First-principles data

ordered In0.5Ga0.25Al0.25P (space group Cm), (100) biaxial strain, ε = -2.4% | r2SCAN | static permittivity: 11
Br3ClCsOV (space group P1) | PBEsol (remark: doubtful) | static permittivity: 8
tialite (Al2O5Ti), (100) biaxial strain, ε = +1.5% | r2SCAN | static permittivity: 18
CCuNS (space group P6_3mc) | PBEsol | static permittivity: 6
CdZn5Se6 (space group P3m1), on the lattice of MgZn5Se6 | PBEsol (remark: doubtful) | static permittivity: 10
Mg3PbSSe2Te (space group Cm) | PBEsol | static permittivity: 11
Li2PRbS3Se (space group Cm) | PBEsol | static permittivity: 8
O3PbZr (space group R-3) | r2SCAN | static permittivity: 16 [experimental value: O3PbZr (Pbam): static permittivity 200 (ceramic, at 1 MHz)]
Sc2ZnGeO6 (space group R3), +1.8% shear strain between [11-20] and [1-100] | r2SCAN | static permittivity: 18
Al7NP6 (space group I-4m2) | PBEsol | static permittivity: 12
O2Si (space group I-42d), +3% uniaxial deformation along [110] | r2SCAN+D3(BJ) | static permittivity: 4 [experimental value: unstrained O2Si (phase not stated): static permittivity 3.9]
CaO (space group Pm-3m) | PBEsol | static permittivity: 67 [experimental value: CaO (phase not stated): static permittivity 11.8 (granules)]
ordered K0.5Na0.5ZnP (space group P-3m1) | PBEsol (remark: doubtful) | static permittivity: 13
BeCl4Li2 (space group I-42m), fixed BeLi2Br4 cell | r2SCAN | static permittivity: 6
MgO6V2 (space group C2/m), -3.6% uniaxial deformation along [100] | r2SCAN (remark: doubtful: a label or description may not fit the structure that was computed) | static permittivity: 12
Na2SbScTe4 (space group P2/m) | PBEsol (remark: doubtful) | static permittivity: 28